First-principles data

* Ti5Si3 [P63/mcm]: r²SCAN net magnetic moment 0.00 μB/atom
* MgBa2Sb2O8 [C2/m, #12]: r²SCAN net magnetic moment 0.00 μB/atom
* Sc3SeS2 [Fddd]: r²SCAN net magnetic moment 0.00 μB/atom
* ZnBaGeO4 [P6_3, #173]: r²SCAN+rVV10 net magnetic moment 0.00 μB/atom
* calcium zinc vanadium oxide (Ca3Zn2V3O12) [I4_1/acd, #142]: r²SCAN+U (remark: the magnetic order is undecided) net magnetic moment 0.05 μB/atom
* cesium magnesium titanium telluride (Cs2MgTiTe4) [C2/c, #15]: r²SCAN+rVV10 net magnetic moment 0.00 μB/atom
* Ti2Mg4O3N3 [P-3m1, #164]: r²SCAN net magnetic moment 0.00 μB/atom
* CsCl-type MgLa: PBEsol net magnetic moment 0.00 μB/atom
* tantalum niobium nitride (TaNb3N4) [P-6m2, #187]: r²SCAN net magnetic moment 0.00 μB/atom
* Dy3Mg13 intermetallic [Pm-3m, #221]: PBEsol (remark: 4f moments left out) net magnetic moment 0.00 μB/atom
* mercury cadmium zinc antimonide (HgCd2ZnSb4) [P2_1, #4]: r²SCANh net magnetic moment 0.00 μB/atom
* Cs3InBi2 [Ibam]: r²SCAN+rVV10 net magnetic moment 0.00 μB/atom